Calculated properties

* Cs3MoNaO8W (No. 156): HSE06 (remark: without LO-TO splitting) highest zone-center phonon 961 cm-1
* Sn2Te5 (No. 12): PET-MAD-S 1.6 (machine-learned potential) (remark: without LO-TO splitting) highest zone-center phonon 178 cm-1
* BrCl5MnRb2 (No. 107): MACE-MPA-0 (machine-learned potential) (remark: without LO-TO splitting) highest zone-center phonon 321 cm-1
* In6N2P2SbAs (P1): PBEsol (remark: without LO-TO splitting) highest zone-center phonon 504 cm-1
* In4Al3As2Sb5 (R3m): PBEsol (remark: without LO-TO splitting) highest zone-center phonon 343 cm-1
* Be2SSe (P-4m2): HSE06 (remark: without LO-TO splitting) highest zone-center phonon 643 cm-1
* BaMg3La2 (P4/mmm), -1.5% uniaxial strain along [110]: HSE06 (remark: without LO-TO splitting) highest zone-center phonon 201 cm-1
* cubic hafnium(IV) nitride, +1.5% uniaxial strain along [110]: HSE06 (remark: without LO-TO splitting) highest zone-center phonon 706 cm-1
* Ge2Si3 (No. 8): PBEsol (remark: without LO-TO splitting) highest zone-center phonon 488 cm-1
* BaBiO6SrTa (No. 8): PBEsol (remark: without LO-TO splitting) highest zone-center phonon 752 cm-1
* CrFe4 (No. 139): r²SCAN (remark: doubtful; without LO-TO splitting) highest zone-center phonon 313 cm-1
* cubic perovskite BaMoO3 (Pm-3m), +2.4% biaxial strain in the (001) plane: PET-MAD-S 1.6 (machine-learned potential) (remark: without LO-TO splitting) highest zone-center phonon 542 cm-1
* YLiSSe (Cmm2): PBEsol (remark: without LO-TO splitting) highest zone-center phonon 360 cm-1
* Cl6Cs2GeMg (No. 225): PBEsol (remark: without LO-TO splitting) highest zone-center phonon 269 cm-1
* perovskite AlCTi3, +2.4% biaxial strain in the (001) plane: LDA (remark: without LO-TO splitting) highest zone-center phonon 750 cm-1
* tantalum monoxide (No. 129), on the lattice of VO: PBEsol (remark: without LO-TO splitting) highest zone-center phonon 663 cm-1
* GaNa2S4Y (No. 82): r²SCAN (remark: without LO-TO splitting) highest zone-center phonon 349 cm-1
* Na2CdGeS4 (I-4): MACE-MPA-0 (machine-learned potential) (remark: without LO-TO splitting) highest zone-center phonon 349 cm-1
* CILaN2 (No. 11): PET-OMAD-S (machine-learned potential) (remark: without LO-TO splitting) highest zone-center phonon 1972 cm-1
* Al4Co (No. 166): r²SCAN (remark: without LO-TO splitting) highest zone-center phonon 353 cm-1
* GaAg3 (Pm-3m): PBEsol (remark: without LO-TO splitting) highest zone-center phonon 171 cm-1
* Ba3CaTe4 (No. 65), +2% biaxial strain in the (001) plane, other dimensions held: r²SCAN (remark: without LO-TO splitting) highest zone-center phonon 147 cm-1
* Hf2GaP (P63/mmc): PBEsol (remark: without LO-TO splitting) highest zone-center phonon 401 cm-1
* Al3AsP2 (No. 44): PET-MAD-S 1.6+D3(BJ) (machine-learned potential) (remark: without LO-TO splitting) highest zone-center phonon 439 cm-1